Computed values

gaseous SbH2(NHtBu), name: (tert-butylamido)dihydridoantimony by ωB97M-V//ωB97X-D3(BJ) → N 2p share of the orbital emptied by vertical ionization 72 %, C 2p share of the orbital emptied by vertical ionization 10 %, H 1s share of the orbital emptied by vertical ionization 8 %, Sb 5p share of the orbital emptied by vertical ionization 4 %, root-mean-square radius of the orbital emptied by vertical ionization 1.6 Å